Computed values

YRhAl4Ge2 [R-3m, no. 166], Co-on-Rh substitution, 1 in every 4 substituted by HSE12s -> DOS within ~0.4 eV of E_F 0.222 states/eV per atom